Calculated properties

LAK on r²SCAN geometries predicts that an In atom (bonded to 5 O; to 6 O without the defect; 2.39 Å from the defect) at an O vacancy (charge 0; the missing O was bonded to 2 In and 1 Ga; nearest metals In at 1.7 Å, Ga at 1.9 Å, In at 2.4 Å, In at 3.4 Å and In at 3.4 Å) in amorphous In-Ga-O with In:Ga = 2:1 (remark: such values missed their lab check, which had only other elements; a learned potential made the glass; it may ionize in a larger cell; the sign means little, as η is near 1) has an indium-115 quadrupolar coupling C_Q of -260 MHz.